tantalum(V) oxide (P6$_3$/mmc) | HSE | calculated band gap 4.37 eV; vs measured: Ta2O5 (phase not stated): band gap = 3.9 eV